First-principles data

1. AgAl3S5 (P1): G0W0 with the Bethe-Salpeter equation (from r2SCAN) (remark: estimated for the indirect exciton, with the direct one at 4.10 eV) computed optical gap E_opt from G_0W_0 plus the Bethe-Salpeter equation 3.82 eV
2. perovskite caesium calcium hydride (Pm-3m): G0W0 with the Bethe-Salpeter equation (from r2SCAN) computed optical gap E_opt from G_0W_0 plus the Bethe-Salpeter equation 5.29 eV, G0W0-BSE energy of the first direct exciton 5.29 eV, computed exciton binding energy included in the optical gap 0.61 eV
3. gamma-sodium aluminum dioxide: G0W0 with the Bethe-Salpeter equation (from r2SCAN) computed optical gap E_opt from G_0W_0 plus the Bethe-Salpeter equation 6.28 eV, G0W0-BSE energy of the first direct exciton 6.28 eV, computed exciton binding energy included in the optical gap 0.89 eV
4. Ca2ClO4V (Pbcm): G0W0 with the Bethe-Salpeter equation (from r2SCAN) computed optical gap E_opt from G_0W_0 plus the Bethe-Salpeter equation 4.49 eV, G0W0-BSE energy of the first direct exciton 4.49 eV, computed exciton binding energy included in the optical gap 1.83 eV
5. CdI2-type magnesium dibromide (P-3m1): G0W0 with the Bethe-Salpeter equation (from r2SCAN) computed optical gap E_opt from G_0W_0 plus the Bethe-Salpeter equation 6.73 eV, G0W0-BSE energy of the first direct exciton 6.73 eV, computed exciton binding energy included in the optical gap 0.39 eV [lab value: band gap = 8.2 eV]
6. LuO8TaVY (I-4): G0W0 with the Bethe-Salpeter equation (from r2SCAN) computed optical gap E_opt from G_0W_0 plus the Bethe-Salpeter equation 3.93 eV, G0W0-BSE energy of the first direct exciton 3.93 eV, computed exciton binding energy included in the optical gap 1.06 eV
7. La2LiO6V (R-3): G0W0 with the Bethe-Salpeter equation (from r2SCAN) (remark: estimated for the indirect exciton, with the direct one at 2.66 eV) computed optical gap E_opt from G_0W_0 plus the Bethe-Salpeter equation 2.47 eV
8. NaSr2ScSe4 (Cmmm): G0W0 with the Bethe-Salpeter equation (from r2SCAN) computed optical gap E_opt from G_0W_0 plus the Bethe-Salpeter equation 3.20 eV, G0W0-BSE energy of the first direct exciton 3.20 eV, computed exciton binding energy included in the optical gap 0.26 eV
9. zircon-type yttrium vanadate: G0W0 with the Bethe-Salpeter equation (from r2SCAN) computed optical gap E_opt from G_0W_0 plus the Bethe-Salpeter equation 4.13 eV, G0W0-BSE energy of the first direct exciton 4.13 eV, computed exciton binding energy included in the optical gap 1.03 eV [lab value: band gap = 3.7 eV (phosphor host, Eu activated)]
10. O6P2Ti (R-3): G0W0 with the Bethe-Salpeter equation (from r2SCAN) computed optical gap E_opt from G_0W_0 plus the Bethe-Salpeter equation 4.09 eV, G0W0-BSE energy of the first direct exciton 4.13 eV, computed exciton binding energy included in the optical gap 0.61 eV
11. RbBrO3 (R3m): G0W0 with the Bethe-Salpeter equation (from r2SCAN) computed optical gap E_opt from G_0W_0 plus the Bethe-Salpeter equation 5.42 eV, G0W0-BSE energy of the first direct exciton 5.42 eV, computed exciton binding energy included in the optical gap 1.60 eV
12. NaO6TaW (R3): G0W0 with the Bethe-Salpeter equation (from r2SCAN) computed optical gap E_opt from G_0W_0 plus the Bethe-Salpeter equation 4.28 eV, G0W0-BSE energy of the first direct exciton 4.31 eV, computed exciton binding energy included in the optical gap 1.90 eV
13. cubic CsSrCl3 (Pm-3m): G0W0 with the Bethe-Salpeter equation (from r2SCAN) (remark: estimated for the indirect exciton, with the direct one at 7.49 eV) computed optical gap E_opt from G_0W_0 plus the Bethe-Salpeter equation 7.31 eV
14. perovskite sodium magnesium hydride: G0W0 with the Bethe-Salpeter equation (from r2SCAN) computed optical gap E_opt from G_0W_0 plus the Bethe-Salpeter equation 5.61 eV, G0W0-BSE energy of the first direct exciton 5.61 eV, computed exciton binding energy included in the optical gap 0.58 eV
15. lithium beryllium phosphate (LiBePO4) (I-4): G0W0 with the Bethe-Salpeter equation (from r2SCAN) (remark: estimated for the indirect exciton, with the direct one at 9.49 eV) computed optical gap E_opt from G_0W_0 plus the Bethe-Salpeter equation 8.93 eV
16. magnesium gallium sulfide (MgGa2S4) (I-4): G0W0 with the Wannier-Mott model (from r2SCAN) (remark: with the binding by the Wannier-Mott model) computed optical gap E_opt from G_0W_0 plus the Bethe-Salpeter equation 4.46 eV